Compound	Symmetry	System	Method	Remark	Result
niobium (Nb)	Im-3m	free-standing (110) slab, 0.7 nm thick,, 3 atomic layers, with 6.4 F atoms/nm² adsorbed in an ordered layer on the top face, 300 K, current along [1-1-1]	PBEsol on rescaled r2SCAN geometries	not checked against measurements	ballistic conductance normalised to width 9.84 G₀/nm; Sharvin conductance per unit area 1.09 ×10¹⁵ S/m²; ballistic conductance per unit area normalised by its bulk value 0.571; ratio of electrical conductivity to that of the bulk for a common constant relaxation time 0.409; ballistic conductance normalised by that of the bare film for the same transport direction 0.717
tungsten disilicide (WSi2)	I4/mmm	Be diffusing interstitially	DFT (r2SCAN)	not checked against measurements; may not be converged with the cell's size	solution energy at the highest saddle point, relative to bulk Be 5.47 eV